Na on Mg's site next to Ti on Mg's site in MgO [Fm-3m] (charge 0, spin 1/2, about Cs symmetry) was studied in DD-PBE0 on HSE06 geometries, where its net unpaired spin on all magnesium atoms combined equals 0.01 electrons, its net unpaired spin on all sodium atoms combined equals 0.00 electrons, its net unpaired spin on all oxygen atoms combined equals 0.10 electrons and its net unpaired spin on all titanium atoms combined equals 0.90 electrons.

an isolated Ti adatom at the A step of stepped Zr(0001) (square microfacet) was studied in transition-state theory on PBEsol (remark: the same calculation in r2SCAN+rVV10 missed its lab check on barriers; functionals disagree on its spin; the prefactor is assumed, and may be tenfold off), where its exchange rate per path for step descent at 25 °C equals 1.8e+07 s⁻¹, its exchange rate per path for step descent at 100 °C equals 2.2e+08 s⁻¹, its exchange rate per path for step descent at 250 °C equals 3.7e+09 s⁻¹ and its exchange rate per path for step descent at 400 °C equals 1.8e+10 s⁻¹.

Within r2SCAN, Al substituting for Mo at the (112)[1-10] symmetric tilt grain boundary in C11b MoSi2 (1.22 solute atoms per nm²) (remark: not checked against measurements) is found to have a segregation energy at the most favourable site relative to the corresponding bulk MoSi2 site, negative if bound of -1.16 eV.

gas-phase ligand exchange between Nb(CH3)2Cl3 and Al(CH3)3 to form Nb(CH3)3Cl2 and Al(CH3)2Cl was studied in collision theory for hard spheres 5 Å across (remark: not checked against measurements; no saddle was found, and the real rate may be far lower), where its log10 of an upper limit on the rate constant (cm³ molecule⁻¹ s⁻¹) at 100 °C in the high-pressure limit equals -9.5, its log10 of an upper limit on the rate constant (cm³ molecule⁻¹ s⁻¹) at 200 °C in the high-pressure limit equals -9.5, its log10 of an upper limit on the rate constant (cm³ molecule⁻¹ s⁻¹) at 300 °C in the high-pressure limit equals -9.4 and its log10 of an upper limit on the rate constant (cm³ molecule⁻¹ s⁻¹) at 400 °C in the high-pressure limit equals -9.4.

A Ga atom (neighbours O at 1.82, 1.85, 1.86 and 1.87 Å; nearest metal Ga at 3.05 Å; 5.21 Å from the defect) at an O vacancy holding one H (charge 0; as H on metal; the missing O was bonded to 4 Ga; nearest metals Ga at 1.7 Å, Ga at 2.2 Å, Ga at 2.2 Å, Ga at 2.3 Å and Ga at 3.4 Å) in amorphous Ga2O3 was studied in HSE06 on r2SCAN geometries (remark: a learned potential made the glass; this form is never the stable one in HSE06), where its integrated s spin density within the atom's PAW sphere equals 0.004 electrons, its p component of the local spin magnetization in the PAW sphere equals 0.002 electrons and its net spin of d character in the atom's projector augmented-wave sphere equals 0.001 electrons.

Within r2SCAN+rVV10, a bilayer of H-MoSTe (S-Mo-Te from the bottom) in AbA BcB stacking (bottom-up stacking notation, uppercase anions) (remark: not checked against measurements; rough, as the gap is nearly or fully closed) is found to have a dipole potential step (upper vacuum relative to lower vacuum) of 2591.4 mV and a net electron gain of the top layer from the bottom layer of 13.11 ×10¹² cm⁻².

The Mg_In-Vac_In complex in bixbyite indium sesquioxide [#206] (In sites with 6 O ligands, mean bond length 2.18 Å, and 6 O ligands, mean bond length 2.19 Å, net spin moment 2 μB when the charge is 0 and 1 μB when it is -1) was studied in HISS (remark: such values missed their lab check), where its reorganization energy in charge state 0, from the optimized geometry of charge state -1 equals 1.55 eV and its reorganization energy in charge state -1, from the optimized geometry of charge state 0 equals 2.03 eV.

Within r2SCAN + T-matrix, Au on In's site in ZnInGaO4 [R3m] (ordered model, neutral) (remark: not checked against measurements; the real, disordered material conducts heat much less well) is found to have a lowest resonant phonon-scattering frequency, sharp or broad, from the scattering phase shifts of 3.1 THz.

Within G0W0@ωB97X-D3(BJ)//ωB97X-D3(BJ), gaseous SOF (name: fluorooxosulfur) (remark: not checked against measurements) is found to have a vertical ionization energy from occupied level 13 (counted from the HOMO, degenerate levels as one) of 23.1 eV, a vertical ionization energy from occupied level 14 (counted from the HOMO, degenerate levels as one) of 33.1 eV, a vertical ionization energy from occupied level 15 (counted from the HOMO, degenerate levels as one) of 33.7 eV and a vertical ionization energy from occupied level 16 (counted from the HOMO, degenerate levels as one) of 38.6 eV.

The Vac_N defect in boron nitride (BN) [#216] (net spin moment: 1 μB for charge +2, 0 μB for charge +1) was studied in HISS (remark: such values missed their lab check), where its vertical luminescence energy for conduction-band electron capture, initial defect charge +2 equals 4.36 eV, its vertical photoionization energy for electron emission from charge state +1 equals 6.63 eV and its vertical hole photoionization energy of the defect in charge state +2 equals 2.29 eV.

Within r2SCAN ΔSCF on r2SCAN+rVV10 geometries, a Mo atom (bonded to 2 O and 2 Cl, and to P of the surface) of intact adsorbed MoO2Cl2 on bare InP(110) surface (coverage = 0.68/nm2) (remark: its lab check passed, but had no case like this; its calibration, in a metal, may not carry over; less sure, as electrons probably drifted into a level that the hole pulls down; functionals disagree widely; less sure for a transition metal in a compound) is found to have a BE(Mo 3d5/2) relative to E_vac of the surface prior to adsorption (single-line experimental calibration) of 236.31 eV.

An O atom (bonded to 2 In and 2 Zn; 3.97 Å from the defect) at an O vacancy holding two H (charge 0; as two H on metals; the missing O was bonded to 3 In; nearest metals In at 1.9 Å, In at 2.3 Å, In at 2.4 Å, Zn at 3.2 Å and Zn at 3.3 Å) in a-In-Zn-O (cation ratio In:Zn = 1:1) was studied in r2SCAN (remark: not checked against measurements; a learned potential made the glass; includes a lasting rearrangement of the glass; with the core hole its sign may differ), where its O 1s binding energy shift in the initial-state approximation, relative to the O mean in the pristine film equals -0.24 eV and its initial-state O 1s core-level binding energy shift relative to the same atom in the defect-free structure equals 0.32 eV.

Within r2SCAN+rVV10, Sr-doped polar orthorhombic (Pca2_1) ZrO2 with Sr on 3.12% of cation sites, compensating vacancies on 1.56% and uncompensated vacancies on 3.12% of the O sites (mechanically free, single Zr31SrO61 SQS, monodomain, long axis as 1, polarization as 3, sign of P taken from the fluorite reference) (remark: not checked against measurements) is found to have a C44 of 80 GPa, a C55 of 78 GPa and a C66 of 107 GPa.

gaseous GaMe3(PH3) (name: trimethyl(phosphine)gallium) was studied in G0W0@ωB97X-D3(BJ)//ωB97X-D3(BJ) (remark: not checked against measurements), where its vertical ionization energy from occupied level 8 (counted from the HOMO, degenerate levels as one) equals 21.5 eV, its vertical ionization energy from occupied level 9 (counted from the HOMO, degenerate levels as one) equals 22.0 eV and its vertical ionization energy from occupied level 10 (counted from the HOMO, degenerate levels as one) equals 24.4 eV.

Within r2SCAN+rVV10//rev-vdW-DF2, adsorbed AlH(N(CH3)3) on RuAl(110) with Al/Ru termination (remark: the same calculation in rev-vdW-DF2 missed its lab check; the slab's lower magnetic state isn't used) is found to have a formation energy referenced to solid Al and gas-phase CH4, NH3 and H2 of -0.19 eV.

Within r2SCAN on r2SCAN+rVV10 geometries, intact adsorbed tricarbonyl(1,3-cyclohexadiene)ruthenium on hydroxylated α-Al2O3(0001), with 15.3 bridging OH per nm² (coverage 0.73 per nm²) is found to have an adsorbate-induced vacuum level shift relative to the adsorbate-free surface of 0.19 eV.

Within r2SCAN+rVV10, a C atom (bonded to H, O and 2 C) of intact adsorbed iPrOH on bare Cu2O(111) (coverage 0.81 per nm²) (remark: another termination may be more stable; the surface is metastable, as it has a lower form; includes a rearrangement of the slab) is found to have a d_C-H of 1.10 angstrom, a d_C-O of 1.46 angstrom, a d_C-C of 1.51 angstrom and a vertical distance above the highest heavy atom of the adsorbate-free surface of 2.4 angstrom.

wurtzite Zn0.67Mg0.33O with Sr on 4.17% of the cation sites (stress-free, one quasi-random Zn30Mg16Sr2O48 cell, uniform polarization reversal through the layered hexagonal structure) was studied in r2SCAN+rVV10, where its mean anion shift relative to the cation sublattice equals 1.189 angstrom and its effective charge per anion over the polarisation reversal path equals -2.01 e.

SiH3N(CH3)2(ad) → SiH2N(CH3)2(ad) + H(ad) on Co/Si-terminated CoSi(100) precovered with 13.7 × 10¹⁴ Si atoms/cm² (lateral cell area: 1.17 nm²) was studied in r2SCAN+rVV10//rev-vdW-DF2 (remark: the same calculation in rev-vdW-DF2 missed its lab check on clean surfaces' barriers; the slab's lower magnetic state isn't used; it binds differently on the clean surface), where its change in apparent activation energy relative to the clean surface, both measured from the gas phase equals 1.96 eV.

Within transition-state theory on ωB97M-V//r2SCAN+rVV10, the reaction O-Sb(NMe2)2* + H2S → O-Sb(NMe2)(SH)* + HNMe2 (co-reactant's ligand exchange; following O-H* + Sb(NMe2)3 → O-Sb(NMe2)2* + HNMe2; the grafted Sb is bonded to one O of the surface) on alpha-cristobalite SiO2 (101) surface, single silanol coverage 4.9 /nm² (lateral cell area of 1.63 nm²) (remark: r2SCAN+rVV10 missed its lab check on barriers) is found to have a lg(r/s⁻¹) per free surface site, gas → TS, 1 Torr, 100 °C of 0.6, a lg(r/s⁻¹) per free surface site, gas → TS, 1 Torr, 200 °C of 0.8, a lg(r/s⁻¹) per free surface site, gas → TS, 1 Torr, 300 °C of 1.0, a lg(r/s⁻¹) per free surface site, gas → TS, 1 Torr, 400 °C of 1.1, a log10 of the rate coefficient in s⁻¹ for crossing the barrier out of the adsorbed state at 100 °C of 6.4 and a log10 of the rate coefficient in s⁻¹ for crossing the barrier out of the adsorbed state at 200 °C of 7.5.

Within DD-r2SCAN, the Sn_Ga-Vac_N complex in gallium mononitride (GaN) (lowest-energy configuration for each charge state) (remark: not checked against measurements) is found to have a (+1/0) thermodynamic transition level above the valence band edge of 2.88 eV, a pressure coefficient of ε(+1/0) − E_V of -4 meV/GPa and a pressure derivative of the (+1/0) level depth below the conduction-band minimum of 42 meV/GPa.

Within r2SCAN+rVV10//rev-vdW-DF2, the reaction ScCp2Cl* → ScCp2* + Cl* on Al/Sc-terminated Al3Sc(111) precovered with 15.3 Al per nm² (2.03 nm² cell) (remark: the same calculation in rev-vdW-DF2 missed its lab check on clean surfaces' barriers; the surface itself rearranges; the layer rearranges into a higher form than its reference, and a lower one may exist; only an estimate, as no saddle converged; it binds differently on the clean surface) is found to have a change in apparent activation energy relative to the clean surface, both measured from the gas phase of 0.40 eV.

Within DD-r2SCAN, the Pd_Al defect in aluminium nitride (AlN) (net spin moment: 1 μB for charge -2, 0 μB for charge -3) is found to have a mass-weighted structural difference ΔQ = (Σ m_i ΔR_i²)^½ between charge states -2 and -3 of 4.45 amu^½ Å and a maximum displacement of any atom between the q = -2 and q = -3 geometries of 0.38 angstrom.

Na on Ga's site in luzonite Ga3AlAs4 [P-43m] (an ordered alloy) was studied in HSE06, where its (0/-1) thermodynamic transition level above the valence band edge equals 0.35 eV, its (0/-1) thermodynamic transition level below the conduction band edge equals 1.32 eV, its (-1/-2) thermodynamic transition level above the valence band edge equals 0.66 eV and its (-1/-2) thermodynamic transition level below the conduction band edge equals 1.02 eV.

Within PBEsol ΔSCF on r2SCAN geometries, the Ge_Y-Vac_O complex in cubic yttrium(III) oxide (charge +1, on the Y site with 6 O at 2.25 to 2.33 Å, atom: Ge with 3 O at 1.92 to 1.96 Å, part of the defect) (remark: such values missed their lab check) is found to have a Ge 2p core-level binding energy shift relative to substitutional Ge on the Y site in charge state +1 of -1.23 eV.

the transition structure for gas-phase silyl-group transfer between WOCl4 and Si2Cl6 to form WO(SiCl3)Cl3 and SiCl4 (singlet-state reaction) was studied in ωB97X-D3(BJ), where its r_W–Cl (breaking bond) equals 2.67 angstrom, its Mayer bond index of the breaking W···Cl bond equals 0.37, its r_Si–Si (bond being broken) equals 2.80 angstrom, its Mayer bond index of the cleaving Si–Si bond equals 0.44, its bond-forming W···Si distance equals 3.23 angstrom and its Mayer bond order of the developing tungsten–silicon bond equals 0.25.

Within RPBE//rev-vdW-DF2, the reaction Ru(acac)3(g) + 5 O3(g) → Ru(s) + 6 CO2(g) + 9 CO(g) + 21/2 H2(g) (acac: acetylacetonate) (remark: this method missed its lab check, putting depositions too far uphill) is found to have an electronic contribution to the reaction energy of -26.20 eV, a ΔG_rxn (200 °C, each gas at 1 bar) of -41.51 eV, a ΔG_rxn (300 °C, each gas at 1 bar) of -44.19 eV and a ΔG_rxn (400 °C, each gas at 1 bar) of -46.88 eV.

The F_O-F_O complex in cubic scandium(III) oxide [#206] (lowest-energy configuration for each charge state) was studied in r2SCAN (remark: the pair may not be bound; not checked against measurements), where its trace of the relaxation volume tensor for q = +2, E_F at the VBM equals 3.1 Å3, its relaxation volume for q = +2, E_F at the CBM equals 5.7 Å3, its biaxial strain coefficient of the defect formation energy ((001) plane, tensile positive), lowest value over all orientations, charge state +2, Fermi energy at the valence-band edge equals -47 meV/%, its upper bound over defect orientations of the formation energy change per unit tensile biaxial strain in the (001) plane, charge +2, Fermi level at VBM equals -31 meV/%, its dE_f/dε for uniaxial stress ∥ [110] (ε > 0 in tension, q = +2, E_F = E_VBM, min. over orientations) equals -26 meV/% and its max. dE_f/dε over orientations (uniaxial stress ∥ [110], tensile ε > 0, q = +2, E_F = E_VBM) equals -3 meV/%.

Within HSE06 on r2SCAN geometries, V-doped Ge (Fd-3m, 3.12 at.% substitutional V, 1.4×10²¹ cm⁻³) (regularly spaced neutral dopants, constrained to the pristine r2SCAN cell, no SO coupling, CBM assigned to the L point) (remark: not checked against measurements) is found to have a Fermi level depth below the valence band maximum (undoped host, rigid-band approximation, same hole concentration) of 0.489 eV and a Fermi-level DOS of the undoped crystal in the rigid-band approximation (RBA) at the same hole density p of 4.7e+21 per eV per cm³.

Within HSE06 ΔSCF on r2SCAN+rVV10 geometries, a Cl atom (in Cl4Ta; bonded to Ta, and to Zn of the surface) of reacted TaCl5 (split into Cl4Ta (on O and Zn) and Cl (on Zn)) on hydroxylated wurtzite ZnO(0001) with a bridging OH density of 5.6 × 10¹⁴ cm⁻² (coverage = 0.92/nm2) (remark: its lab check passed, but had no case like this; the slab has an unscreened polarization field; the slab's own field lowers the top's lines by roughly 0.2 eV against the substrate's; other products may be lower) is found to have a BE(Cl 2p3/2) relative to E_vac of the surface prior to adsorption (single-line experimental calibration) of 201.77 eV.

V_Ga close to the coherent Al0.5Ga0.5N/GaN(0001) heterointerface, Al0.5Ga0.5N strained to GaN (GaN (000-1) N-face against Al0.5Ga0.5N, interface 2, 3.5 Å into Al0.5Ga0.5N, site bonded to 4 N) was studied in HSE06 (remark: one site in one model; a metastable level; the defect moves or rebonds away from this site; a broken-symmetry spin state; this method missed its lab check; includes rebonding), where its defect transition level above the valence band of GaN for charge +2 → +1, without lattice relaxation after the transition equals 2.69 eV, its relaxation energy after the vertical transition from charge +2 to +1 equals 2.48 eV and its mass-weighted atomic displacement on charge capture or emission, ΔQ (+2/+1) equals 10.6 amu^½ Å.

cation-codoped polar orthorhombic ZrO2 containing Sc (6.25% of cation sites) and W (3.12% of cation sites) (zero external stress, random alloy modelled by one Zr29Sc2WO64 SQS) was studied in HSE06 on r2SCAN+rVV10 geometries (remark: not checked against measurements), where its calculated band gap (counting any defect levels) equals 4.02 eV.